- Cd4Hg2Se4TeS in Cm: EV93 mean electron effective mass 0.07 electron masses